Computed values

Formula; Space group; Method; Energy of formation [eV per atom]; experiment
La2Rh3Zn; R-3m; DFT-r2SCAN; -0.7; -
YCuSi; P-6m2, #187; DFT-r2SCAN; -0.7; -
Ge2Te3I4; P-3m1; r²SCAN+D4; -0.2; -
Cu3InS4; P-4m2; DFT-PBEsol; -0.3; -
BaGa2Ge2; I4/mmm, #139; DFT-PBE; -0.4; -
LiBeSnF5; C2/m, #12; r²SCAN+rVV10; -3.0; -
BrF3; Cmc2_1, #36; DFT-r2SCAN; -0.9; -
rhombohedral CsGeBr3; R3m, #160; optB86b-vdW; -1.2; -
PtTeI; Pmmn; r²SCAN+rVV10; -0.3; -
RbBr3; C2/m, #12; r²SCAN+rVV10; -1.0; RbBr3 (Pnma): formation enthalpy = -100 kcal/mol (298 K)
ThOs; Pm-3m; r²SCAN+rVV10; -0.1; -
SrB2; P6/mmm, #191; DFT-r2SCAN; 0.1; -